{"compound": "fluorinated wurtzite ZnO(10-10), with 11.9 F per nm²", "system": "surface Zn atom (bonded to 3 O, and to F of the adsorbate; 2.6 Å below the adsorbate-free surface's top heavy atom) beside reacted HF (split into F (on Zn) and H (on O)), coverage 0.75 per nm²", "method": "PBEsol ΔSCF on r2SCAN+rVV10 geometries", "remark": "its lab check passed, but had no case like this; the surface is metastable, as it has a lower form; its calibration, in a metal, may not carry over; other products may be lower", "Zn 2p3/2 BE (vs. E_vac of the adsorbate-free surface, one-point calibration to experiment) [eV]": 1027.77}